Simulation summary

crystal & case & functional & remark & net growth per cycle (GPC) of Ir at 400 °C [atoms/nm²] \\
\hline
thermal Ir ALD on Ir(100) (Ir(COD)Cp/purge/O2/purge/H2/purge) & doses: 10 Pa for 2 s then 100 Pa for 10 s then 100 Pa for 10 s, with 5 s purges, cod: 1,5-cyclooctadiene & a mean-field microkinetic model on optB88-vdW//rev-vdW-DF2 (worse than guessing on published processes) & this model missed its lab check; the model has no sink for the precursor's carbon, so any that stays limits growth; etching; that may be false, as this functional puts deposition too far uphill; the outcome rests on a by-product's vapour pressure, which is very unsure; etching may be this functional's error & -0.55 \\